Compound & Symmetry & Case & Functional & Surface energy [J m-2] \\
\hline
Sm2Ir2Ge & Immm & (112) surface & r²SCAN & 1.16 \\
AlFe$_3$Zr$_2$ & P6$_3$/mmc, hexagonal & (20$\bar{2}$1) slab & r2SCAN+rVV10 & 2.53 \\
La2IrO6 & P21/c & (100) surface & r²SCAN & 0.69 \\
Cu$_4$Ba$_3$Sb$_4$ & C2/m, monoclinic & (201) slab & r²SCAN & 0.57 \\
GaSnS3 & P-31m & (2-1-11) surface & r2SCAN+rVV10 & 0.29 \\
filled skutterudite Ru$_4$BaSb$_{12}$ & - & (110) slab & r²SCAN & 0.98 \\
AlSc$_3$O & Pm$\bar{3}$m, cubic & (211) slab & r²SCAN & 1.56 \\
Hf3Al3C & Fd-3m & (111) surface & r²SCAN & 1.84 \\
Cd2Si2SbAs3 & C2 & (201) surface & r2SCAN+rVV10 & 0.75 \\
TiHf$_3$O$_8$ & P$\bar{1}$, triclinic & ($\bar{1}$12) slab & r²SCAN & 1.12 \\
Al$_4$Ti$_8$CN$_3$ & P$\bar{3}$m1, trigonal & (10$\bar{1}$0) slab & r²SCAN & 1.91 \\
Ge$_7$Si & P$\bar{4}$3m, cubic & (310) slab & r²SCAN & 1.22 \\
Rh$_3$ScSi$_2$ & P6/mmm, hexagonal & (21$\bar{3}$1) slab & r²SCAN & 1.64 \\
Pt$_4$YCa$_3$ & I4/mmm, tetragonal & (101) slab & r²SCAN & 1.01 \\
Al$_8$PdSc$_2$ & P4/mmm, tetragonal & (100) slab & LDA & 1.55 \\
Co$_3$ScC & Pm$\bar{3}$m, cubic & (111) slab & r2SCAN+rVV10 & 2.60 \\
LiPd6Pb & P63/mmc & (10-10) surface & r²SCAN & 1.18 \\
chalcopyrite GaInAs$_2$ & - & (211) slab & r2SCAN+rVV10 & 0.90 \\
AlNi$_4$ & P4/mmm, tetragonal & (100) slab & r²SCAN & 2.48 \\
WHf$_{15}$O$_{32}$ & P1, triclinic & (1$\bar{1}$1) slab & r²SCAN & 1.71 \\
wurtzite-stannite Cu2ZnGeS4 & Pmn21 & (110) surface & r²SCAN & 0.34 \\
Al$_3$Hf$_4$ & P6/mmm, hexagonal & (21$\bar{3}$0) slab & r²SCAN & 2.20 \\
tetragonal Mn$_2$B & - & (312) slab & r²SCAN & 2.61 \\
Ta2Mo3Si & P63/mmc & (21-30) surface & r2SCAN+rVV10 & 3.17 \\